Simulation summary

Sn2Ge3S2Se3 (R3m), -2.25% uniaxial strain along [0001] / MACE-MPA-0 (machine-learned potential) / atomic volume: 24.2 Å^3/atom
TlIn3H4O4 (P1) / rVV10 / atomic volume: 16.0 Å^3/atom